Calculated properties

1. HCl* + O* → OH* + Cl* on Mo(110): r2SCAN+rVV10//rev-vdW-DF2 (remark: not checked against measurements) energy change of the surface reaction, each species adsorbed on its own -1.51 eV
2. dissociation of adsorbed CH3CH2OH into adsorbed CH3CH2O and H on Ru(0001) at an EtCp precoverage of 1.9 nm⁻², supercell area of 1.59 nm²: RPBE//rev-vdW-DF2 (remark: not checked against measurements) energy change of the surface reaction, each species adsorbed on its own -0.88 eV